Calculations on the gas-phase oxidative addition Mo(EtCp)2 + SiH4 → MoH(EtCp)2(SiH3) with ωB97X-D3(BJ) yield a ΔS_rxn at 298 K and 1 bar of -177.8 J/(mol K) and a ΣZPE(products) − ΣZPE(reactants) of 16.1 kJ/mol. Calculations on the vapor-phase ligand metathesis of Pt(CH3)F5 with Al(CH3)3 giving Pt(CH3)2F4 and Al(CH3)2F with ωB97X-D3(BJ) (remark: a species has a lower, rearranged form; a species is a high-lying triplet, not what would really form) yield a ΔS_rxn at 298 K and 1 bar of -14.0 J/(mol K) and a ΣZPE(products) − ΣZPE(reactants) of 7.9 kJ/mol. Calculations on the homogeneous gas reaction in which Pt(CH2CHCH2)2 oxidatively adds SiHCl3 to afford PtH(CH2CHCH2)2(SiCl3) with ωB97X-D3(BJ) yield a ΔS_rxn at 298 K and 1 bar of -166.7 J/(mol K) and a ΣZPE(products) − ΣZPE(reactants) of 5.1 kJ/mol. With ωB97X-D3(BJ), we obtain for the gas-phase oxidative addition PtCl2(CO)2 + HF → PtHCl2F(CO)2 a ΔS_rxn at 298 K and 1 bar of -130.6 J/(mol K) and a ΣZPE(products) − ΣZPE(reactants) of 3.8 kJ/mol. With ωB97X-D3(BJ), we obtain for the vapor-phase ligand metathesis of WH2(O)Cl2 with BH3 giving WH3(O)Cl and BH2Cl a ΔS_rxn at 298 K and 1 bar of 16.1 J/(mol K) and a ΣZPE(products) − ΣZPE(reactants) of 2.2 kJ/mol. With ωB97X-D3(BJ), we obtain for the vapor-phase ligand metathesis of VCl4 with AlH3 giving VHCl3 and AlH2Cl a ΔS_rxn at 298 K and 1 bar of 42.3 J/(mol K). Calculations on TaI5 + HN(CH3)2 → Ta(N(CH3)2)I4 + HI (protonolysis, gas phase) with ωB97X-D3(BJ) yield a ΔS_rxn at 298 K and 1 bar of -6.2 J/(mol K) and a ΣZPE(products) − ΣZPE(reactants) of -14.2 kJ/mol.